According to r2SCAN+U+rVV10, the (10-3) surface of Ni9O10 (P-1) has an ionisation energy of 5.5 eV. According to r²SCAN, triclinic As12Be8MoP4Si7 (P1) has a formation energy of -0.3 eV per atom. According to r²SCAN, the V_Se^{0} defect in monoclinic AsCuPdSe2 (P2_1/c) has a M_tot(with vacancy) − M_tot(pristine) of 0.00 μ_B. According to r²SCAN, the (110) facet of inverse perovskite InNSc3 has an E_vac − EF of 2.8 eV. At the r²SCAN level, rhombohedral As3Cd2KMg2 (R-3m) shows a mass density of 4.34 g/cc, an E_compound − E_competing phases of -9 meV atom⁻¹ and an E_coh of 2.48 eV per atom. According to B3LYP, monoclinic C12Cd11N24Pd (C2/m) (remark: the magnetic order is undecided) has a largest atomic magnetic moment of 1.24 μ_B and a saturation magnetisation μ_0M_s of 0.04 T. At the r²SCAN level, hexagonal CGe2Mo2 (P6_3/mmc) shows a mass density of 7.89 g/cc, an E_compound − E_competing phases of 143 meV atom⁻¹, an E_coh of 5.33 eV per atom and a DOS(EF) of 0.43 per eV per atom. At the r2SCAN+rVV10 level, the (110) facet of half-Heusler RhScTe shows an ionisation energy of 3.6 eV.